| formula | symmetry | functional | remark | result |
|---|---|---|---|---|
| Sr2CuGe | Amm2 | PET-OMAD-S (machine-learned potential) | without LO-TO splitting | ω$_{max}$(Γ) 238 cm^-1 |
| Hf$_4$CB$_3$ | No. 221 | DFT-r2SCAN | - | e-ph coupling constant 0.383; mean free path of electrons at 300 K 10.53 nm |
| Fr$_2$Na$_3$BrCl$_4$ | No. 8 | DFT-r2SCAN | - | static dielectric constant 6.2 |
| Ta$_4$Nb$_4$MnFe | No. 65 | WC | - | DOS near E$_F$ (about ±0.2 eV) 0.791 states/eV per atom |